{"compound": "AgVO2(SeO3)", "space_group": "No. 57", "method": "DFT (r2SCAN)", "remark": "has imaginary modes", "high-frequency relative permittivity": 5.33, "n": 2.31, "refractive index anisotropy (Δn)": 0.610, "sub-gap reflectivity R": 0.156, "electronic contribution to the polarizability [Å³ per formula unit]": 15.4, "ω_LO,max [cm-1]": 1017}
{"compound": "Ni2GaS3", "space_group": "Cc", "method": "hybrid DFT (HSE06)", "high-frequency relative permittivity": 9.89, "n": 3.14, "refractive index anisotropy (Δn)": 0.806, "sub-gap reflectivity R": 0.268, "electronic contribution to the polarizability [Å³ per formula unit]": 19.0}
{"compound": "V2OF5", "space_group": "No. 1", "method": "r²SCAN+U and HSE06", "high-frequency relative permittivity": 3.05, "ionic dielectric constant": 4.26, "n": 1.75, "refractive index anisotropy (Δn)": 0.363, "sub-gap reflectivity R": 0.074, "electronic contribution to the polarizability [Å³ per formula unit]": 9.71}
{"compound": "Ag3SnP7 (silver tin phosphide)", "space_group": "No. 11", "method": "DFT (r2SCAN)", "high-frequency relative permittivity": 14.3, "ionic dielectric constant": 1.09, "n": 3.78, "refractive index anisotropy (Δn)": 0.356, "sub-gap reflectivity R": 0.338, "electronic contribution to the polarizability [Å³ per formula unit]": 43.0}
{"compound": "PdTeO3", "space_group": "P21/m", "method": "hybrid DFT (HSE06)", "high-frequency relative permittivity": 4.81, "n": 2.19, "refractive index anisotropy (Δn)": 0.074, "sub-gap reflectivity R": 0.140, "electronic contribution to the polarizability [Å³ per formula unit]": 10.1}
{"compound": "BaLaMgRuO6", "space_group": "I-4", "method": "hybrid DFT (HSE06)", "high-frequency relative permittivity": 5.01, "n": 2.24, "refractive index anisotropy (Δn)": 0.022, "sub-gap reflectivity R": 0.146, "electronic contribution to the polarizability [Å³ per formula unit]": 17.3}
{"compound": "DyBi2O4Br", "space_group": "No. 123", "method": "DFT (r2SCAN)", "high-frequency relative permittivity": 5.37, "ionic dielectric constant": 18.4, "n": 2.32, "refractive index anisotropy (Δn)": 0.162, "sub-gap reflectivity R": 0.158, "electronic contribution to the polarizability [Å³ per formula unit]": 19.7}
{"compound": "NbO2", "space_group": "I41/a", "method": "DFT (r2SCAN)", "high-frequency relative permittivity": 10.9, "ionic dielectric constant": 17.1, "n": 3.30, "refractive index anisotropy (Δn)": 0.027, "sub-gap reflectivity R": 0.286, "electronic contribution to the polarizability [Å³ per formula unit]": 6.44, "measured": "NbO2 (low-temperature phase (distorted rutile), I41/a): electronic permittivity 7.2 (in the basal plane, 298 K, IR reflectance oscillator fit)"}
{"compound": "MgZnSe2", "space_group": "Pnma", "method": "hybrid DFT (HSE06)", "high-frequency relative permittivity": 4.35, "n": 2.09, "refractive index anisotropy (Δn)": 0.137, "sub-gap reflectivity R": 0.124, "electronic contribution to the polarizability [Å³ per formula unit]": 14.2}
{"compound": "ilmenite-type TlSbO3", "method": "hybrid DFT (HSE06)", "high-frequency relative permittivity": 4.07, "n": 2.02, "refractive index anisotropy (Δn)": 0.060, "sub-gap reflectivity R": 0.114, "electronic contribution to the polarizability [Å³ per formula unit]": 10.4}
{"compound": "Pb3TiO6 (lead titanium oxide)", "space_group": "No. 36", "method": "DFT (r2SCAN)", "remark": "has imaginary modes", "high-frequency relative permittivity": 5.80, "n": 2.41, "refractive index anisotropy (Δn)": 0.009, "sub-gap reflectivity R": 0.171, "electronic contribution to the polarizability [Å³ per formula unit]": 22.7, "ω_LO,max [cm-1]": 827}
{"compound": "Sr2As6O11", "space_group": "No. 1", "method": "DFT (r2SCAN)", "high-frequency relative permittivity": 3.67, "ionic dielectric constant": 7.41, "n": 1.92, "refractive index anisotropy (Δn)": 0.176, "sub-gap reflectivity R": 0.099, "electronic contribution to the polarizability [Å³ per formula unit]": 33.8}